1. non-crystalline InGaZnO4, O atom (neighbours Zn at 1.94 Å (which has 5 O), Zn at 2.06 Å (4 O), In at 2.08 Å (5 O), In at 2.17 Å (5 O)), pristine, quenched model 1, 1 eV broadening, energies calibrated against the measured ZnO peak: r²SCAN with half a core hole (remark: not checked against measurements; a learned potential made the glass) O K-edge absorption cross section at the 1st of 3 peaks 0.88 Mb, oxygen K-edge photoabsorption cross section at peak 2 of 3 0.90 Mb, absolute height of the 3rd of 3 oxygen K-edge absorption peaks 0.97 Mb